Computed values

Q: What does PET-MAD-S 1.6 (machine-learned potential) give for the (110) surface of AuAg4 in I4/m (13.6 Å film)?
A: The surface energy per unit area is 1.14 J/m^2.

Task: estimate the DFT-LDA result for the (100) surface plane of HfCuGe2 (hafnium copper germanide) in P4/nmm, no. 129 (film thickness 5.6 Å) (remark: doubtful: it includes the strain energy of another functional's geometry).
Answer: surface energy per unit area 2.03 J/m^2